Simulation summary

Formula & Space group & Theory & Remark & DOS within ~0.4 eV of EF [states/eV per atom] & ħω_p (directional average) [eV] & Bulk resistivity × MFP, directional mean [10⁻¹⁶ Ω m²] & Enthalpy of mixing ΔH_mix with respect to pure Im3̄m chromium and Im3̄m tungsten [meV/atom] \\
\hline
CrW & Pm-3m & DFT-PBE & doubtful & 0.570 & 5.067 & 9.173 & 26.74 \\